Computed values

| Compound | Case | Functional | Transverse in-plane strain ε_trans [%] |
|---|---|---|---|
| S3SeTi2 | ultrathin sheet, +1% uniaxial strain along the shortest lattice vector | LDA | -0.333 |
| In4S2SeTe | ultrathin sheet, uniaxial strain of -1% in the sheet plane, transverse to the shortest primitive vector | r2SCAN | 0.286 |
| molybdenum(IV) telluride | ultrathin sheet, uniaxial strain of +1.5% in the sheet plane, transverse to the shortest primitive vector | PBE | -1.212 |
| HfSe2Te2Ti | ultrathin sheet, +1% uniaxial strain along the shortest lattice vector | PBE | -0.211 |
| MoSe4W | ultrathin sheet, +2.25% uniaxial strain along the shortest lattice vector | PBEsol | -0.448 |
| HfS6Zr2 | ultrathin sheet, uniaxial strain of +3% in the sheet plane, transverse to the shortest primitive vector | PBEsol | -0.486 |
| Bi4SeTe5 | ultrathin sheet, +2% uniaxial strain along the shortest lattice vector | PBE | -0.521 |
| diarsenic triselenide | ultrathin sheet, uniaxial strain of +2.4% in the sheet plane, transverse to the shortest primitive vector | PBE | -0.311 |
| HfSe4Ta | ultrathin sheet, uniaxial strain of -2% in the sheet plane, transverse to the shortest primitive vector | PBE | 0.402 |
| SSe3W2 | ultrathin sheet, uniaxial strain of +1.6% in the sheet plane, transverse to the shortest primitive vector | r2SCAN | -0.321 |
| S4SnTa | ultrathin sheet, uniaxial strain of -0.75% in the sheet plane, transverse to the shortest primitive vector | PBEsol | 0.167 |
| Br6CdNi2 | ultrathin sheet, uniaxial strain of +2% in the sheet plane, transverse to the shortest primitive vector | PBEsol | -0.503 |